Calculated properties

Co$_{i}$ migration in wurtzite ZnO (path: the lowest for long-range travel within one plane, charge +2) was studied in DD-r2SCAN (remark: not checked against measurements), where its migration energy equals 0.88 eV.